Computed values

With LAK ΔSCF on r2SCAN geometries, we obtain for a Ga atom (neighbours O at 1.80, 1.81 and 1.82 Å; H at 1.66 Å; nearest metal Ga at 3.06 Å; 1.66 Å from the defect) at an O vacancy holding one H (charge +1; as H on metal; the missing O was bonded to 3 Ga and 1 Zn; nearest metals Ga at 1.7 Å, Ga at 2.1 Å, Ga at 2.3 Å, Zn at 2.8 Å and Ga at 3.5 Å) in amorphous Ga-Zn oxide (Ga:Zn = 5:1) (remark: not checked against measurements; a learned potential made the glass; without the cell's charged background, about 0.2 eV higher per unit of positive charge) a Ga 2p chemical shift in binding energy, referenced to the average of all Ga sites in the defect-free film of 0.23 eV. With r2SCAN ΔSCF, we obtain for Ga on Sb's site next to a vacancy of Sb in zinc-blende GaSb (F-43m) (charge -1, atom: Ga with 4 Ga at 2.41 to 2.47 Å, part of the defect) (remark: such values missed their lab check, which had only other elements; one k-point can split like atoms by about 0.3 eV) a ΔBE(Ga 2p) vs. defect-free bulk of -1.34 eV, an initial-state term of ΔE$_{B}$(Ga 2p) (defective minus perfect crystal) of -1.11 eV and a screening contribution to the Ga 2p binding-energy shift with respect to the pristine crystal of -0.23 eV. With r2SCAN ΔSCF on HSE06 geometries, we obtain for a Ga atom (bonded to 1 H at 1.84 Å and 4 N at 1.98 to 2.04 Å; bonded to the added H; 4.2 Å into the Al0.25Ga0.75N from the interface at the Ga face (0001) of GaN) at interstitial H (charge -1; 4.8 Å into the Al0.25Ga0.75N from the interface at the Ga face (0001) of GaN) in a stack of pseudomorphic Al0.25Ga0.75N on GaN(0001) (remark: atoms' shifts narrowly missed their lab check; one small model of the interface; the alloy is an ordered stand-in) a ΔE$_{B}$(Ga 2p) relative to the same atom in the defect-free system of -0.70 eV. Calculations on a Ga atom (bonded to 3 O at 1.77 to 1.80 Å and 1 S at 2.28 Å; bonded to the added S; 1.0 Å into the amorphous InGaZnO4 from the interface) at an O vacancy with added S (charge +2; 1.6 Å into the amorphous InGaZnO4 from the interface) in a stack of a-Al$_{2}$O$_{3}$ on a-InGaZnO$_{4}$ with r2SCAN ΔSCF on HSE06 geometries (remark: atoms' shifts narrowly missed their lab check; one small model of the interface) yield a ΔE$_{B}$(Ga 2p) relative to the same atom in the defect-free system of 0.93 eV. Calculations on a Ga atom (with a share of the trapped electrons; neighbours O at 1.83, 1.86 and 1.96 Å; nearest metal In at 2.62 Å; 3.91 Å from the defect) at interstitial H (charge -1; as a hydroxyl; nearest metals Zn at 2.4 Å, Ga at 2.4 Å, Ga at 2.4 Å, Ga at 2.5 Å and Ga at 2.7 Å) in amorphous InGaZnO_x (In/Ga/Zn molar ratio 1/4/1) with r2SCAN ΔSCF (remark: not checked against measurements; a learned potential made the glass; metals trap two of the electrons, and in HSE06 such forms are almost never as stable as charge +1; includes a lasting rearrangement of the glass; without the cell's charged background, about 0.2 eV higher per unit of positive charge) yield a Ga 2p chemical shift in binding energy, referenced to the average of all Ga sites in the defect-free film of -0.71 eV. With HSE06 ΔSCF on r2SCAN geometries, we obtain for a Ga atom (neighbours O at 1.84, 1.88, 1.98 and 2.04 Å; H at 1.77 Å; nearest metal In at 3.30 Å; 1.77 Å from the defect) at an O vacancy holding one H (charge +1; as H on metal; the missing O was bonded to 1 In and 2 Ga; nearest metals Ga at 1.8 Å, Ga at 2.0 Å, In at 2.6 Å, In at 3.3 Å and In at 3.3 Å) in amorphous In-Ga oxide (In:Ga = 2:1) (remark: not checked against measurements; a learned potential made the glass; without the cell's charged background, about 0.2 eV higher per unit of positive charge) a Ga 2p chemical shift in binding energy, referenced to the average of all Ga sites in the defect-free film of 0.34 eV. Calculations on a Ga atom (bonded to 3 N at 1.97 to 2.07 Å and 1 Ga at 2.65 Å; 1.9 Å from the defect's centre; 4.5 Å into the GaN from the interface) (the higher in binding energy of 2 such) at an N vacancy (charge -1; 3.4 Å into the GaN from the interface) in a stack of SiO2 on GaN(1-100) with r2SCAN ΔSCF on HSE06 geometries (remark: atoms' shifts narrowly missed their lab check; one small model of the interface) yield a ΔE$_{B}$(Ga 2p) relative to the same atom in the defect-free system of -0.94 eV. With r2SCAN ΔSCF, we obtain for the nearest metal to an H on metal at an O vacancy holding one H (charge -1; with two electrons trapped on metals) in non-crystalline In-Ga oxide of metal composition In:Ga = 1:2 (remark: not checked against measurements; a learned potential made the glass; without the cell's charged background, about 0.2 eV higher per unit of positive charge; some sites may ionize in a larger cell; some sites aren't minima in HSE06; some sites include a lasting rearrangement of the glass; most sites are probably less stable than at charge +1) an average Ga 2p chemical shift at 21 gallium sites from the mean gallium binding energy in the defect-free film of -0.14 eV, a minimum Ga 2p core-level binding-energy shift over 21 Ga sites (relative to the Ga mean in the defect-free film) of -0.50 eV, a shift in Ga 2p core-electron binding energy (ΔCEBE) from the Ga average of the film without defects, maximum of 21 gallium sites of 0.33 eV, a mean core-level binding-energy shift ΔE$_{B}$ of Ga 2p (12 sites bonded to 3 O and 1 H, zero at the Ga average of the defect-free film) of -0.19 eV and a mean core-level binding-energy shift ΔE$_{B}$ of Ga 2p (9 sites bonded to 4 O and 1 H, zero at the Ga average of the defect-free film) of -0.08 eV. Calculations on a Ga atom (with a share of the trapped electrons; neighbours O at 1.89, 1.92 and 2.00 Å; nearest metal In at 2.75 Å; 1.61 Å from the defect) at an O vacancy with one H 2.3 Å away (charge -1; as H on metal; the missing O was bonded to 1 In, 2 Ga and 1 Zn; the metals nearest to the vacant site are Ga at 1.6 Å, In at 1.7 Å, Ga at 2.5 Å, Zn at 2.6 Å and In at 3.7 Å) in amorphous InGaZnO_x (In/Ga/Zn molar ratio 1/2/1) with r2SCAN ΔSCF (remark: not checked against measurements; a learned potential made the glass; metals trap two of the electrons, and in HSE06 such forms are almost never as stable as charge +1; without the cell's charged background, about 0.2 eV higher per unit of positive charge) yield a Ga 2p chemical shift in binding energy, referenced to the average of all Ga sites in the defect-free film of -0.88 eV. Calculations on a Ga atom (neighbours O at 1.84, 1.84 and 1.94 Å; H at 1.54 Å; nearest metal Ga at 2.92 Å; 1.54 Å from the defect) at an O vacancy with one H 3.0 Å away (charge -1; as H on metal; the missing O was bonded to 3 Ga; the metals nearest to the vacant site are Ga at 1.5 Å, Ga at 1.8 Å, Ga at 2.3 Å, Ga at 3.2 Å and Ga at 3.5 Å) in Ga$_{2}$O$_{3}$ with an amorphous structure with LAK ΔSCF on r2SCAN geometries (remark: not checked against measurements; a learned potential made the glass; metals trap two of the electrons; without the cell's charged background, about 0.2 eV higher per unit of positive charge) yield a Ga 2p chemical shift in binding energy, referenced to the average of all Ga sites in the defect-free film of -0.85 eV. Calculations on a Ga atom (neighbours O at 1.78, 1.80 and 1.80 Å; nearest metal Zn at 2.99 Å; 2.55 Å from the defect) at an O vacancy (charge +2; the missing O was bonded to 3 Ga and 1 Zn; nearest metals Ga at 2.4 Å, Ga at 2.4 Å, Ga at 2.5 Å, Zn at 2.7 Å and Zn at 3.0 Å) in non-crystalline Ga-Zn oxide of metal composition Ga:Zn = 2:1 with LAK ΔSCF on r2SCAN geometries (remark: not checked against measurements; a learned potential made the glass; includes a lasting rearrangement of the glass; without the cell's charged background, about 0.2 eV higher per unit of positive charge) yield a Ga 2p chemical shift in binding energy, referenced to the average of all Ga sites in the defect-free film of 1.07 eV. With r2SCAN ΔSCF, we obtain for a Ga atom (neighbours O at 1.81, 1.83, 1.83 and 1.88 Å; nearest metal Ga at 2.99 Å; 2.67 Å from the defect) at interstitial H (charge +1; as a hydroxyl; nearest metals Ga at 2.4 Å, Ga at 2.5 Å, Ga at 2.7 Å, Ga at 2.7 Å and In at 3.5 Å) in non-crystalline In-Ga oxide of metal composition In:Ga = 1:5 (remark: not checked against measurements; a learned potential made the glass; includes a lasting rearrangement of the glass; without the cell's charged background, about 0.2 eV higher per unit of positive charge) a Ga 2p chemical shift in binding energy, referenced to the average of all Ga sites in the defect-free film of -0.12 eV. Calculations on a Ga atom (bonded to 1 O at 1.83 Å and 2 As at 2.45 to 2.47 Å; 3.2 Å from the defect's centre; 0.6 Å into the In0.5Ga0.5As from the interface) at an O vacancy (charge 0; 0.8 Å into the amorphous Al2O3 from the interface) in a stack of Al2O3 on cation-terminated In0.5Ga0.5As(001) with PBEsol ΔSCF on HSE06 geometries (remark: atoms' shifts narrowly missed their lab check; one small model of the interface; the alloy is an ordered stand-in; atoms move off their sites) yield a ΔE$_{B}$(Ga 2p) relative to the same atom in the defect-free system of 0.09 eV, an initial-state term of ΔE$_{B}$(Ga 2p) relative to the same atom in the defect-free model of 0.40 eV and a Ga 2p ΔBE, final-state part (with defect minus without, same atom) of -0.31 eV.